First-principles data

| compound | space group | theory | result | experiment |
|---|---|---|---|---|
| cubic Ti8Sr7BaO24 | Pm-3m, #221 | r2SCAN with spin–orbit coupling | magnitude of the valence-band spin splitting 0.00 meV; linear spin-splitting coefficient for holes 0.00 eV Å; magnitude of the conduction-band spin splitting 0.00 meV; conduction-band spin-splitting constant α 0.00 eV Å | - |
| tetragonal AlPdMg5 | P4/mmm, #123 | r²SCAN | B0 55 GPa | - |
| monoclinic CuNi4Si | C2/m, #12 | r²SCAN | hyperbolic spectral bandwidth Δ(ħω) 0.00 eV; mean imaginary part of the interband dielectric function from 800 to 2500 nm 42 | - |
| rhombohedral GdTlSe2 | R-3m, #166 | r2SCAN+rVV10 | energy above the convex hull 0.0 meV/atom; atomization energy per atom 4.59 eV atom⁻¹; density 7.42 g/cm3; ΔEf with SOC -1.536 eV atom⁻¹ | GdTlSe2 (monoclinic): density 7.13 g/cm³ (X-ray) |